| Compound | Space group | Case | Method | Result |
|---|---|---|---|---|
| Zn3Cd2In2S8 | F222, orthorhombic | biaxially strained by -2.4% in the (001) plane | PBEsol | softest optical mode frequency at q = 0 (negative if unstable) 39.38 cm-1 |
| Ba2Al7Sn | P-4m2 | - | PET-OMat-S (machine-learned potential) | formation enthalpy -0.25 eV atom⁻¹ |